Relaxed structures from a DFT study of Be on Hf's site in HfZrO4 (P21)

They can include metastable forms and reference structures, such as a clean host or a free molecule. Learned potentials proposed many of the starting structures, and made any amorphous part.

A periodic cell (BeHf31O128Zr32, charge -1, atomic moments summing to 0.9 μB), relaxed in r2SCAN:
192
Lattice="10.1016 -10.1551 -0.0009 -10.1016 -10.1551 0.0009 -10.097 0 -10.5312" pbc="T T T"
Hf -13.957 -15.247 -10.363
Hf -8.926 -15.227 -10.355
Hf -3.885 -10.161 -10.356
Hf -13.972 -10.148 -10.355
Hf -8.927 -10.142 -10.361
Hf -13.972 -5.068 -10.365
Hf -8.932 -5.053 -10.363
Be -18.011 -10.258 -10.033
O -2.883 -11.971 -9.853
O -7.88 -17.016 -9.823
O -12.936 -11.944 -9.827
O -7.906 -11.948 -9.835
O -12.945 -6.868 -9.832
O -2.842 -6.888 -9.829
O -7.895 -6.849 -9.828
O -7.837 -1.682 -9.81
O -10.295 -13.957 -9.328
O -5.246 -13.959 -9.337
O -15.323 -8.873 -9.309
O -10.291 -8.861 -9.338
O -5.264 -8.875 -9.331
O -5.224 -3.802 -9.34
O -10.283 -3.748 -9.336
O -0.348 -8.826 -9.181
O -10.258 -16.506 -9.126
O -5.223 -16.496 -9.123
O -15.309 -11.413 -9.109
O -10.28 -11.411 -9.133
O -5.258 -11.424 -9.125
O -0.318 -11.432 -9.11
O -10.277 -6.309 -9.129
O -5.23 -6.338 -9.124
O -7.895 -19.636 -8.65
O -12.982 -14.53 -8.604
O -7.936 -14.509 -8.603
O -2.892 -14.524 -8.61
O -2.962 -9.489 -8.572
O -12.98 -9.433 -8.609
O -7.944 -9.438 -8.61
O -7.926 -4.306 -8.623
Zr -8.906 -17.815 -8.102
Zr -13.953 -12.688 -8.062
Zr -8.916 -12.675 -8.062
Zr -3.871 -12.68 -8.082
Zr -13.956 -7.591 -8.059
Zr -8.914 -7.591 -8.067
Zr -3.862 -7.608 -8.07
Zr -8.896 -2.47 -8.086
Zr -11.271 -15.232 -7.727
Zr -6.236 -15.227 -7.731
Zr -16.286 -10.138 -7.683
Zr -11.277 -10.135 -7.735
Zr -6.232 -10.133 -7.729
Zr -1.192 -10.09 -7.714
Zr -6.23 -5.055 -7.737
Zr -11.274 -5.033 -7.734
O -7.205 -17.079 -7.19
O -12.25 -11.979 -7.189
O -7.21 -11.975 -7.183
O -2.142 -11.998 -7.205
O -12.247 -6.887 -7.194
O -7.207 -6.892 -7.194
O -2.152 -6.912 -7.183
O -7.195 -1.822 -7.172
O -9.918 -13.951 -6.664
O -4.87 -13.954 -6.676
O -9.919 -8.867 -6.691
O -4.874 -8.871 -6.659
O -9.901 -3.774 -6.679
O -4.867 -3.797 -6.672
O -14.944 -8.868 -6.645
O 0.221 -8.872 -6.621
O -9.9 -16.49 -6.464
O -4.852 -16.488 -6.46
O -14.942 -11.413 -6.451
O -9.898 -11.41 -6.48
O -4.852 -11.413 -6.465
O 0.207 -11.398 -6.483
O -9.901 -6.323 -6.47
O -4.855 -6.334 -6.464
O -7.252 -14.487 -5.962
O -2.189 -14.482 -5.964
O -12.297 -9.405 -5.972
O -7.253 -9.397 -5.967
O 2.863 -9.411 -5.963
O -7.248 -4.332 -5.967
O -2.198 -4.334 -5.966
O -2.203 -9.396 -5.949
Hf -6.222 -17.753 -5.429
Hf -11.27 -12.679 -5.433
Hf -6.227 -12.683 -5.43
Hf -1.158 -12.68 -5.444
Hf -11.271 -7.601 -5.437
Hf -6.225 -7.603 -5.43
Hf -1.161 -7.598 -5.427
Hf -6.22 -2.533 -5.428
Hf -8.928 -15.217 -5.085
Hf -3.872 -15.219 -5.095
Hf -13.959 -10.14 -5.071
Hf -8.927 -10.147 -5.105
Hf -3.889 -10.143 -5.089
Hf 1.174 -10.138 -5.09
Hf -8.924 -5.068 -5.094
Hf -3.875 -5.075 -5.095
O -2.85 -17.021 -4.57
O -7.897 -11.941 -4.558
O -2.842 -11.943 -4.579
O 2.202 -11.948 -4.566
O -7.898 -6.858 -4.572
O -2.847 -6.87 -4.56
O 2.203 -6.868 -4.561
O -2.859 -1.803 -4.573
O -5.245 -13.949 -4.071
O -0.191 -13.946 -4.071
O -10.278 -8.873 -4.119
O -5.255 -8.874 -4.059
O 4.847 -8.875 -4.062
O -5.257 -3.811 -4.07
O -0.203 -3.79 -4.055
O -0.202 -8.87 -4.049
O -5.228 -16.489 -3.857
O -0.192 -16.487 -3.864
O -10.298 -11.406 -3.905
O -5.227 -11.41 -3.854
O -0.179 -11.408 -3.87
O 4.861 -11.416 -3.861
O -5.23 -6.341 -3.858
O -0.181 -6.333 -3.86
O -2.89 -19.587 -3.343
O -7.952 -14.524 -3.333
O -2.889 -14.511 -3.349
O 2.156 -14.524 -3.338
O -7.957 -9.454 -3.325
O -2.9 -9.447 -3.337
O 2.154 -9.439 -3.342
O -2.903 -4.371 -3.344
Zr -3.86 -17.76 -2.79
Zr -3.868 -12.678 -2.801
Zr 1.18 -12.678 -2.8
Zr -8.944 -12.64 -2.769
Zr -8.947 -7.61 -2.788
Zr -3.877 -7.609 -2.792
Zr 1.182 -7.596 -2.794
Zr -3.888 -2.531 -2.799
Zr -6.243 -15.211 -2.472
Zr -1.185 -15.216 -2.458
Zr -11.249 -10.15 -2.452
Zr -1.186 -10.135 -2.467
Zr 3.866 -10.137 -2.465
Zr -6.245 -5.085 -2.462
Zr -1.192 -5.061 -2.463
Zr -6.268 -10.156 -2.435
O -2.19 -17.011 -1.906
O -7.178 -12.024 -1.935
O -2.154 -11.979 -1.928
O 2.881 -11.981 -1.922
O -7.206 -6.941 -1.915
O -2.158 -6.911 -1.925
O 2.888 -6.898 -1.92
O -2.227 -1.821 -1.923
O -10.075 -8.765 -1.532
O -4.864 -13.963 -1.411
O 0.18 -13.94 -1.401
O -4.863 -8.887 -1.397
O 0.179 -8.873 -1.403
O 5.218 -8.875 -1.404
O -4.884 -3.809 -1.407
O 0.187 -3.822 -1.398
O -9.973 -11.457 -1.298
O -4.869 -16.493 -1.192
O 0.2 -16.461 -1.193
O -4.841 -11.429 -1.185
O 0.194 -11.405 -1.204
O 5.216 -11.415 -1.196
O -4.859 -6.346 -1.192
O 0.195 -6.34 -1.196
O -2.203 -14.468 -0.697
O 2.842 -14.493 -0.701
O -2.199 -9.408 -0.697
O 2.836 -9.4 -0.704
O 7.864 -9.414 -0.688
O -2.203 -4.337 -0.709
O 2.848 -4.323 -0.691
O -7.195 -9.489 -0.625
Hf -1.148 -17.822 -0.189
Hf -6.213 -12.698 -0.176
Hf -1.169 -12.682 -0.171
Hf 3.866 -12.692 -0.169
Hf -6.231 -7.634 -0.16
Hf -1.175 -7.603 -0.172
Hf 3.875 -7.605 -0.168
Hf -1.16 -2.485 -0.225

A periodic cell (BeHf31O128Zr32, charge +1, atomic moments summing to 0.9 μB), relaxed in r2SCAN with forces of up to 0.31 eV/Å left:
192
Lattice="10.1016 -10.1551 -0.0009 -10.1016 -10.1551 0.0009 -10.097 0 -10.5312" pbc="T T T"
Hf -13.961 -15.271 -10.37
Hf -8.945 -15.189 -10.36
Hf -14.016 -10.161 -10.363
Hf -3.889 -10.155 -10.352
Hf -8.938 -10.143 -10.359
Hf -8.929 -5.069 -10.357
Hf -13.959 -5.039 -10.355
Be -9.068 -0.952 -10.334
O -18.134 -9.727 -10.092
O -7.942 -2.01 -9.877
O -7.914 -17.034 -9.797
O -2.858 -11.963 -9.834
O -12.961 -11.921 -9.84
O -7.911 -11.947 -9.835
O -12.968 -6.87 -9.823
O -7.911 -6.882 -9.84
O -2.846 -6.888 -9.823
O -5.246 -13.955 -9.334
O -10.303 -13.91 -9.323
O -15.43 -8.882 -9.322
O -10.33 -8.875 -9.343
O -5.268 -8.886 -9.343
O -10.307 -3.804 -9.315
O -5.23 -3.829 -9.343
O -15.358 -11.441 -9.154
O -0.102 -11.407 -9.17
O -5.233 -16.478 -9.13
O -10.278 -16.398 -9.129
O -10.289 -11.397 -9.121
O -5.25 -11.425 -9.129
O -0.371 -8.725 -9.127
O -5.227 -6.358 -9.117
O -10.295 -6.341 -9.134
O -7.979 -19.69 -8.726
O -12.994 -14.514 -8.616
O -7.953 -14.503 -8.603
O -2.895 -14.528 -8.608
O -13.041 -9.452 -8.608
O -2.948 -9.498 -8.574
O -7.957 -9.446 -8.606
O -7.952 -4.415 -8.588
Zr -9.035 -17.682 -8.065
Zr -13.953 -12.707 -8.077
Zr -8.928 -12.662 -8.062
Zr -3.862 -12.674 -8.061
Zr -13.949 -7.594 -8.052
Zr -8.927 -7.6 -8.069
Zr -3.852 -7.625 -8.069
Zr -8.911 -2.559 -8.028
Zr -1.136 -10.117 -7.777
Zr -11.301 -15.181 -7.716
Zr -6.262 -15.217 -7.725
Zr -16.213 -10.181 -7.664
Zr -11.298 -10.134 -7.731
Zr -6.238 -10.141 -7.74
Zr -11.282 -5.063 -7.732
Zr -6.226 -5.088 -7.73
O -7.227 -17.074 -7.197
O -12.253 -11.997 -7.193
O -7.217 -11.979 -7.177
O -2.138 -11.999 -7.212
O -12.26 -6.912 -7.19
O -7.214 -6.917 -7.183
O -2.173 -6.87 -7.167
O -7.187 -1.821 -7.207
O -4.877 -13.966 -6.679
O -9.922 -13.94 -6.652
O -9.926 -8.877 -6.688
O -4.881 -8.883 -6.68
O -9.918 -3.812 -6.659
O -4.869 -3.802 -6.672
O -14.933 -8.879 -6.642
O 0.236 -8.869 -6.625
O -9.916 -16.475 -6.475
O -4.871 -16.502 -6.475
O -14.938 -11.412 -6.473
O -4.849 -11.424 -6.48
O 0.204 -11.411 -6.483
O -9.908 -6.34 -6.462
O -9.908 -11.4 -6.442
O -4.863 -6.342 -6.446
O 2.836 -9.423 -6.069
O -7.261 -14.488 -5.966
O -2.204 -14.491 -5.971
O -12.297 -9.416 -5.966
O -2.183 -9.386 -5.981
O -7.26 -4.325 -5.963
O -7.256 -9.411 -5.938
O -2.211 -4.321 -5.947
Hf -6.221 -12.705 -5.458
Hf -1.168 -12.689 -5.455
Hf -6.239 -17.765 -5.449
Hf -11.274 -12.678 -5.418
Hf -11.265 -7.615 -5.428
Hf -6.232 -7.613 -5.435
Hf -1.181 -7.602 -5.431
Hf -6.226 -2.554 -5.429
Hf -3.844 -10.151 -5.15
Hf -8.933 -15.215 -5.08
Hf -3.876 -15.244 -5.105
Hf -13.953 -10.141 -5.055
Hf -8.928 -10.148 -5.083
Hf 1.161 -10.143 -5.1
Hf -8.932 -5.079 -5.085
Hf -3.88 -5.085 -5.082
O -2.855 -17.04 -4.576
O -2.828 -11.943 -4.58
O 2.206 -11.948 -4.579
O 2.193 -6.867 -4.57
O -2.846 -1.787 -4.555
O -7.85 -11.908 -4.516
O -7.89 -6.861 -4.546
O -2.867 -6.897 -4.533
O -5.242 -13.97 -4.081
O -0.193 -13.947 -4.064
O -10.264 -8.878 -4.098
O -5.231 -8.907 -4.107
O -0.224 -8.876 -4.053
O 4.839 -8.893 -4.076
O -5.253 -3.82 -4.065
O -0.195 -3.788 -4.054
O -5.234 -16.509 -3.872
O -0.198 -16.489 -3.859
O -5.188 -11.459 -3.916
O -0.177 -11.403 -3.875
O 4.873 -11.432 -3.865
O -0.186 -6.334 -3.87
O -10.266 -11.414 -3.833
O -5.235 -6.37 -3.828
O -2.888 -14.531 -3.356
O 2.159 -9.435 -3.379
O -2.873 -19.587 -3.335
O -7.941 -14.502 -3.347
O 2.154 -14.525 -3.329
O -2.942 -9.472 -3.33
O -2.895 -4.366 -3.339
O -7.934 -9.442 -3.222
Zr -3.862 -17.758 -2.79
Zr -8.926 -12.668 -2.767
Zr -3.825 -12.719 -2.812
Zr 1.175 -12.673 -2.805
Zr -8.947 -7.583 -2.769
Zr -3.881 -7.641 -2.785
Zr 1.173 -7.608 -2.796
Zr -3.863 -2.532 -2.788
Zr -6.194 -10.259 -2.638
Zr -6.239 -15.242 -2.487
Zr -1.194 -10.142 -2.478
Zr 3.863 -10.149 -2.472
Zr -6.247 -5.077 -2.465
Zr -1.184 -5.063 -2.469
Zr -1.184 -15.22 -2.447
Zr -11.257 -10.127 -2.427
O -2.197 -17.01 -1.903
O -2.145 -11.984 -1.937
O 2.884 -11.989 -1.925
O -7.205 -11.936 -1.884
O -2.179 -6.897 -1.929
O 2.88 -6.916 -1.937
O -2.144 -1.839 -1.915
O -7.225 -6.938 -1.843
O -10.044 -8.769 -1.5
O -4.875 -13.971 -1.425
O 0.183 -13.931 -1.39
O -5.2 -8.911 -1.367
O 0.14 -8.876 -1.404
O 5.218 -8.887 -1.412
O -4.875 -3.811 -1.408
O 0.181 -3.807 -1.397
O -4.876 -16.503 -1.199
O 0.194 -16.454 -1.185
O -4.831 -11.427 -1.245
O 0.179 -11.395 -1.202
O 5.241 -11.425 -1.201
O -4.83 -6.342 -1.181
O 0.183 -6.338 -1.201
O -9.863 -11.421 -1.148
O -2.217 -14.455 -0.7
O 2.864 -14.512 -0.686
O -2.313 -9.355 -0.742
O 2.822 -9.409 -0.721
O 7.879 -9.418 -0.68
O 2.856 -4.365 -0.715
O -2.198 -4.335 -0.701
Hf -1.141 -17.813 -0.159
Hf -6.19 -12.746 -0.196
Hf -1.177 -12.67 -0.168
Hf 3.871 -12.69 -0.165
Hf -1.192 -7.598 -0.177
Hf 3.864 -7.618 -0.175
Hf -1.195 -2.538 -0.169
Hf -6.178 -7.466 -0.096

A periodic cell (BeHf31O128Zr32, charge +3, atomic moments summing to 0.9 μB), relaxed in r2SCAN with forces of up to 0.19 eV/Å left:
192
Lattice="10.1016 -10.1551 -0.0009 -10.1016 -10.1551 0.0009 -10.097 0 -10.5312" pbc="T T T"
Hf -13.93 -15.265 -10.361
Hf -8.931 -15.158 -10.356
Hf -13.986 -10.141 -10.382
Hf -8.927 -10.132 -10.367
Hf -3.889 -10.127 -10.369
Hf -13.992 -5.058 -10.357
Hf -8.911 -5.071 -10.388
O -17.753 -9.169 -10.29
O -12.983 -11.937 -9.854
O -7.895 -11.91 -9.828
O -2.888 -11.939 -9.838
O -2.845 -6.869 -9.821
O -12.927 -6.839 -9.803
O -7.857 -6.797 -9.807
O -7.854 -16.82 -9.727
O -10.213 -19.015 -9.376
O -5.189 -3.825 -9.377
O -10.308 -13.92 -9.325
O -5.251 -13.942 -9.345
O -15.291 -8.851 -9.327
O -10.31 -8.868 -9.342
O -5.242 -8.865 -9.339
O -10.275 -3.857 -9.325
O -15.447 -11.439 -9.245
O -10.306 -16.456 -9.127
O -5.21 -16.475 -9.112
O -10.29 -11.394 -9.117
O -5.244 -11.395 -9.131
O -10.254 -6.345 -9.129
O -5.213 -6.34 -9.116
O -0.25 -11.565 -9.031
O -7.73 -19.397 -8.813
O -7.853 -4.162 -8.733
O -12.983 -14.507 -8.609
O -2.871 -14.476 -8.638
O -7.947 -14.421 -8.606
O -13.001 -9.477 -8.611
O -7.94 -9.409 -8.615
O -2.868 -9.42 -8.628
Zr -8.961 -17.663 -8.067
Zr -13.947 -12.694 -8.092
Zr -3.883 -12.661 -8.061
Zr -8.925 -12.642 -8.055
Zr -13.941 -7.605 -8.059
Zr -8.923 -7.603 -8.053
Zr -3.866 -7.599 -8.05
Zr -9.008 -2.597 -7.937
Zr -1.161 -10.123 -7.773
Zr -6.234 -5.056 -7.765
Zr -11.289 -15.181 -7.719
Zr -6.271 -15.199 -7.746
Zr -16.228 -10.148 -7.722
Zr -11.283 -10.133 -7.717
Zr -6.246 -10.129 -7.738
Zr -11.317 -5.103 -7.747
O -7.261 -1.748 -7.321
O -7.238 -17.001 -7.161
O -12.254 -11.997 -7.192
O -2.161 -11.959 -7.195
O -7.226 -11.937 -7.155
O -12.242 -6.918 -7.181
O -2.168 -6.873 -7.178
O -7.231 -6.85 -7.171
O -4.881 -13.957 -6.692
O -9.923 -13.938 -6.666
O -14.937 -8.877 -6.653
O -9.914 -8.872 -6.656
O -4.878 -8.868 -6.684
O 0.206 -8.868 -6.722
O -9.95 -3.824 -6.661
O -4.893 -3.795 -6.711
O -9.915 -16.478 -6.474
O -4.858 -16.497 -6.479
O -14.955 -11.416 -6.51
O -4.847 -11.406 -6.481
O -9.905 -6.333 -6.451
O -4.868 -6.324 -6.453
O -9.908 -11.399 -6.4
O 0.175 -11.414 -6.436
O 2.819 -9.381 -6.113
O -7.264 -14.451 -5.977
O -2.214 -14.48 -5.986
O -12.295 -9.405 -5.957
O -2.186 -9.383 -5.991
O -7.311 -4.265 -6.034
O -2.213 -4.315 -5.956
O -7.265 -9.379 -5.937
Hf -6.228 -17.756 -5.457
Hf -6.205 -12.694 -5.465
Hf -6.226 -2.539 -5.463
Hf -11.273 -12.687 -5.417
Hf -1.184 -12.685 -5.431
Hf -11.259 -7.612 -5.419
Hf -6.227 -7.594 -5.434
Hf -1.189 -7.596 -5.441
Hf -8.925 -15.227 -5.118
Hf -3.874 -15.239 -5.119
Hf -13.971 -10.141 -5.09
Hf -8.919 -10.142 -5.052
Hf -3.853 -10.121 -5.147
Hf 1.179 -10.134 -5.118
Hf -8.923 -5.08 -5.076
Hf -3.877 -5.079 -5.087
O -2.844 -17.027 -4.569
O -2.827 -11.92 -4.583
O 2.217 -11.927 -4.611
O 2.212 -6.854 -4.563
O -7.807 -11.883 -4.47
O -2.862 -6.88 -4.541
O -7.878 -6.843 -4.52
O -2.823 -1.758 -4.546
O -5.229 -13.961 -4.083
O -0.183 -13.946 -4.075
O -5.23 -8.886 -4.106
O -0.199 -8.872 -4.094
O 4.85 -8.878 -4.084
O -5.253 -3.795 -4.096
O -0.167 -3.794 -4.074
O -10.28 -8.874 -4.039
O -5.228 -16.504 -3.879
O -0.178 -16.486 -3.852
O -5.191 -11.438 -3.917
O -0.163 -11.403 -3.861
O 4.88 -11.418 -3.887
O -0.178 -6.335 -3.874
O -10.221 -11.421 -3.763
O -5.232 -6.352 -3.827
O -7.917 -14.503 -3.377
O -2.872 -14.522 -3.364
O 2.174 -14.508 -3.353
O 2.176 -9.421 -3.399
O -2.892 -19.581 -3.346
O -2.925 -9.456 -3.34
O -2.887 -4.341 -3.349
O -7.912 -9.405 -3.229
Zr -3.785 -12.688 -2.856
Zr -3.866 -17.747 -2.805
Zr -8.866 -12.74 -2.804
Zr 1.193 -12.663 -2.804
Zr -8.915 -7.567 -2.772
Zr -3.887 -7.633 -2.772
Zr 1.181 -7.605 -2.811
Zr -3.857 -2.516 -2.803
Zr -6.187 -10.241 -2.624
Zr -6.224 -15.253 -2.508
Zr -1.168 -15.206 -2.463
Zr -11.321 -10.11 -2.461
Zr -1.178 -10.133 -2.489
Zr 3.872 -10.132 -2.484
Zr -6.24 -5.068 -2.456
Zr -1.184 -5.073 -2.49
O -2.158 -17.047 -1.917
O -2.12 -11.981 -1.941
O 2.892 -11.95 -1.935
O -2.177 -6.889 -1.93
O 2.878 -6.874 -1.921
O -2.104 -1.828 -1.903
O -7.255 -11.877 -1.75
O -7.24 -6.916 -1.814
O -4.841 -13.956 -1.434
O 0.181 -13.925 -1.41
O -9.895 -8.884 -1.385
O -5.161 -8.918 -1.385
O 0.152 -8.871 -1.421
O 5.231 -8.868 -1.414
O -4.872 -3.802 -1.421
O 0.171 -3.809 -1.409
O -4.776 -11.433 -1.302
O -4.862 -16.481 -1.207
O 0.194 -16.475 -1.178
O 0.191 -11.393 -1.194
O 5.256 -11.407 -1.216
O -4.843 -6.351 -1.174
O 0.192 -6.338 -1.208
O 0.166 -1.333 -1.119
O 2.839 -4.247 -0.769
O -2.196 -14.472 -0.706
O 2.843 -14.446 -0.715
O 2.83 -9.371 -0.727
O 7.9 -9.39 -0.707
O -2.291 -9.344 -0.748
O -2.217 -4.353 -0.707
Hf -6.031 -12.773 -0.297
Hf -1.19 -17.739 -0.163
Hf -1.168 -12.667 -0.171
Hf 3.87 -12.665 -0.176
Hf -1.178 -7.594 -0.179
Hf 3.876 -7.603 -0.172
O -9.044 -11.081 -0.105
Hf -6.219 -7.493 -0.051
Hf -1.276 -2.629 -0.104
Be -9.255 -9.447 -0.006

A periodic cell (BeHf15O64Zr16, charge -2), relaxed in r2SCAN with forces of up to 0.16 eV/Å left:
96
Lattice="-0.0046 0 10.5321 10.0993 0 5.2652 -0.0023 10.1551 5.266" pbc="T T T"
O 2.334 0.938 1.962
Zr 1.156 2.512 2.412
Zr 3.845 0.003 2.762
O 2.839 3.303 3.399
O 5.218 1.256 3.844
O 0.225 1.274 3.896
O 0.184 6.372 3.865
O 0.163 3.828 4.079
O 2.875 0.718 4.598
O 7.858 0.729 4.583
O 2.861 5.823 4.574
Hf 3.855 2.527 5.091
Hf 1.173 0.017 5.416
Hf 1.194 5.064 5.429
O 2.229 8.329 5.92
O 7.241 3.243 5.984
O 2.202 3.285 5.98
O 4.834 1.26 6.459
O 4.886 6.305 6.472
O 9.712 1.39 6.644
O 4.871 3.78 6.703
O 7.128 0.639 7.226
O 2.137 0.703 7.184
O 2.169 5.775 7.192
O 7.215 5.766 7.199
Zr 1.144 2.533 7.746
Zr 1.166 7.663 7.666
Zr 6.224 2.509 7.76
Zr 6.266 7.6 7.765
Zr 8.955 0.029 8.014
Zr 3.863 0.016 8.052
Zr 3.847 5.023 8.092
Zr 8.916 5.095 8.095
O 2.874 3.176 8.631
O 7.909 3.267 8.626
O 2.87 8.342 8.606
O 7.999 8.314 8.626
O 0.005 1.41 9.007
O 5.193 1.238 9.126
O 5.219 6.304 9.111
O 0.166 6.389 9.109
O 0.194 3.861 9.343
O 5.266 8.842 9.343
O 0.194 8.908 9.313
O 5.182 3.748 9.397
O 2.791 0.576 9.815
O 7.891 0.76 9.813
O 2.829 5.827 9.821
O 7.882 5.832 9.846
Hf 3.867 7.6 10.348
Hf 3.744 2.378 10.41
Hf 8.931 2.539 10.362
Hf 8.993 7.681 10.389
Hf 6.213 5.036 10.695
Hf 1.144 5.122 10.704
Hf 6.207 10.135 10.71
O 7.262 3.273 11.245
O 2.197 3.366 11.231
O 7.231 8.33 11.22
O 2.2 8.351 11.242
O 4.92 1.229 11.697
O 9.908 1.27 11.693
O 4.846 6.314 11.703
O 9.923 6.318 11.702
O 9.903 3.803 11.946
O 4.827 8.847 11.944
O 4.868 3.762 11.99
O 9.797 8.787 11.997
O 7.239 0.7 12.447
O 2.16 5.833 12.459
O 7.201 5.771 12.459
Zr 6.245 2.526 13.014
Zr 1.129 7.643 12.968
Zr 6.237 7.607 12.981
Zr 3.842 5.048 13.327
Zr 8.911 5.084 13.337
Zr 8.943 0.023 13.352
O 7.895 3.301 13.908
O 7.889 8.319 13.91
O 2.793 8.402 13.983
O 5.223 6.324 14.376
O 5.224 3.791 14.629
O 0.331 8.942 14.585
O 5.233 8.857 14.597
O 7.896 5.824 15.116
Be 1.845 9.354 15.222
Hf 8.92 7.642 15.598
Hf 8.961 2.503 15.653
Hf 3.941 7.563 15.665
Hf 6.248 5.026 15.974
Hf 6.25 10.127 15.953
O 7.253 8.34 16.525
O 9.884 6.392 17
O 9.915 3.883 17.184
O 4.886 8.844 17.216
O 9.896 8.91 17.17

A periodic cell (BeHf31O128Zr32, charge +2), relaxed in r2SCAN with forces of up to 0.16 eV/Å left:
192
Lattice="10.1016 -10.1551 -0.0009 -10.1016 -10.1551 0.0009 -10.097 0 -10.5312" pbc="T T T"
Hf -13.941 -15.279 -10.365
Hf -8.925 -15.235 -10.362
Hf -8.934 -10.149 -10.353
Hf -3.907 -10.144 -10.361
Hf -13.949 -5.031 -10.352
Hf -8.924 -5.047 -10.356
Hf -13.991 -10.161 -10.347
Be -9.81 -0.222 -10.18
O -18.164 -10.405 -9.951
O -7.899 -17.122 -9.832
O -7.909 -11.959 -9.822
O -12.939 -11.926 -9.832
O -2.88 -11.946 -9.818
O -12.961 -6.868 -9.82
O -2.842 -6.887 -9.82
O -7.89 -6.817 -9.815
O -7.845 -1.671 -9.756
O -0.202 -8.993 -9.402
O -5.196 -3.825 -9.357
O -10.297 -13.98 -9.322
O -5.248 -13.95 -9.319
O -15.43 -8.888 -9.324
O -10.326 -8.883 -9.348
O -5.266 -8.874 -9.335
O -10.281 -3.801 -9.304
O -10.275 -16.541 -9.123
O -5.22 -16.47 -9.133
O -15.325 -11.451 -9.145
O -0.217 -11.457 -9.07
O -10.279 -11.428 -9.106
O -5.261 -11.417 -9.12
O -10.282 -6.334 -9.129
O -5.229 -6.346 -9.117
O -7.888 -4.236 -8.656
O -7.946 -19.901 -8.62
O -12.97 -14.536 -8.608
O -7.952 -14.545 -8.603
O -2.883 -14.507 -8.61
O -13.037 -9.456 -8.6
O -2.917 -9.456 -8.593
O -7.952 -9.433 -8.61
Zr -8.959 -17.786 -8.096
Zr -13.925 -12.729 -8.065
Zr -8.922 -12.692 -8.055
Zr -3.884 -12.672 -8.057
Zr -8.93 -7.605 -8.062
Zr -3.872 -7.607 -8.064
Zr -13.949 -7.601 -8.049
Zr -8.956 -2.528 -7.963
Zr -11.271 -15.233 -7.719
Zr -6.251 -15.219 -7.72
Zr -11.292 -10.148 -7.724
Zr -6.248 -10.141 -7.733
Zr -1.219 -10.15 -7.721
Zr -11.288 -5.07 -7.73
Zr -6.233 -5.064 -7.74
Zr -16.186 -10.212 -7.647
O -7.23 -17.102 -7.227
O -12.241 -12.006 -7.185
O -7.227 -11.986 -7.167
O -2.173 -11.984 -7.165
O -12.265 -6.909 -7.189
O -7.224 -6.887 -7.186
O -2.158 -6.906 -7.175
O -7.189 -1.849 -7.161
O -9.917 -13.964 -6.651
O -4.873 -13.969 -6.67
O -9.926 -8.886 -6.693
O -4.881 -8.886 -6.683
O 0.18 -8.892 -6.701
O -9.923 -3.814 -6.651
O -4.87 -3.815 -6.676
O -14.93 -8.885 -6.631
O -9.886 -16.509 -6.483
O -4.882 -16.505 -6.473
O -14.924 -11.436 -6.456
O -4.865 -11.425 -6.469
O -9.911 -6.343 -6.46
O -4.859 -6.345 -6.457
O -9.906 -11.418 -6.421
O 0.183 -11.43 -6.434
O 2.816 -9.406 -6.077
O -7.259 -14.496 -5.967
O -2.203 -14.498 -5.965
O -12.296 -9.422 -5.967
O -2.196 -9.399 -5.952
O -7.267 -4.339 -5.97
O -2.197 -4.345 -5.959
O -7.263 -9.4 -5.941
Hf -6.239 -17.771 -5.444
Hf -11.273 -12.698 -5.411
Hf -6.222 -12.714 -5.446
Hf -1.181 -12.705 -5.416
Hf -11.269 -7.621 -5.427
Hf -6.231 -7.605 -5.439
Hf -1.171 -7.603 -5.439
Hf -6.229 -2.563 -5.418
Hf -8.939 -15.224 -5.088
Hf -3.877 -15.249 -5.1
Hf -8.925 -10.155 -5.079
Hf -3.865 -10.151 -5.136
Hf 1.169 -10.155 -5.091
Hf -13.955 -10.144 -5.054
Hf -8.928 -5.091 -5.077
Hf -3.875 -5.093 -5.087
O -2.86 -17.044 -4.574
O -2.833 -11.943 -4.562
O 2.208 -11.939 -4.557
O 2.203 -6.857 -4.565
O -7.828 -11.899 -4.488
O -7.89 -6.861 -4.548
O -2.861 -6.905 -4.544
O -2.828 -1.782 -4.547
O -5.239 -13.972 -4.072
O -0.188 -13.954 -4.051
O -10.266 -8.888 -4.115
O -5.236 -8.903 -4.106
O -0.208 -8.879 -4.078
O 4.824 -8.891 -4.074
O -5.249 -3.83 -4.066
O -0.188 -3.791 -4.046
O -5.239 -16.506 -3.864
O -0.199 -16.496 -3.857
O -5.192 -11.459 -3.9
O -0.179 -11.409 -3.851
O 4.872 -11.433 -3.86
O -0.186 -6.332 -3.873
O -10.237 -11.425 -3.791
O -5.229 -6.372 -3.839
O -2.881 -14.527 -3.357
O 2.158 -9.429 -3.376
O -2.901 -19.58 -3.338
O -7.939 -14.471 -3.347
O 2.161 -14.523 -3.33
O -2.944 -9.476 -3.319
O -2.893 -4.375 -3.345
O -7.931 -9.434 -3.225
Zr -3.874 -17.758 -2.789
Zr -3.803 -12.712 -2.815
Zr 1.177 -12.675 -2.789
Zr -8.938 -7.588 -2.776
Zr -3.863 -7.636 -2.795
Zr 1.171 -7.602 -2.799
Zr -3.868 -2.536 -2.787
Zr -8.898 -12.662 -2.741
Zr -6.196 -10.245 -2.635
Zr -6.244 -15.23 -2.486
Zr -1.192 -10.141 -2.471
Zr 3.858 -10.15 -2.471
Zr -6.241 -5.079 -2.472
Zr -1.18 -5.044 -2.47
Zr -1.174 -15.216 -2.448
Zr -11.286 -10.143 -2.446
O -2.202 -17.003 -1.9
O -2.13 -11.987 -1.921
O 2.88 -11.99 -1.91
O -7.209 -6.934 -1.851
O -2.16 -6.899 -1.939
O 2.862 -6.876 -1.918
O -2.172 -1.861 -1.911
O -7.233 -11.88 -1.814
O -10.069 -8.76 -1.539
O -4.872 -13.958 -1.421
O 0.199 -13.941 -1.378
O -5.197 -8.911 -1.364
O 0.14 -8.865 -1.41
O 5.195 -8.875 -1.411
O -4.877 -3.807 -1.398
O 0.181 -3.741 -1.383
O -4.887 -16.49 -1.194
O 0.19 -16.46 -1.189
O -4.809 -11.427 -1.243
O 0.182 -11.397 -1.188
O 5.228 -11.417 -1.194
O -4.796 -6.331 -1.199
O 0.19 -6.306 -1.203
O 0.058 -1.107 -0.999
O -2.209 -14.457 -0.703
O 2.869 -14.534 -0.675
O 2.81 -9.39 -0.717
O 7.839 -9.396 -0.702
O -2.305 -9.348 -0.736
O -2.187 -4.35 -0.7
O 2.829 -4.252 -0.723
Hf -1.161 -17.803 -0.195
Hf -6.102 -12.728 -0.216
Hf -1.16 -12.689 -0.157
Hf 3.869 -12.692 -0.161
Hf -1.184 -7.587 -0.181
Hf 3.857 -7.607 -0.168
Hf -6.128 -7.452 -0.11
Hf -1.208 -2.534 -0.139
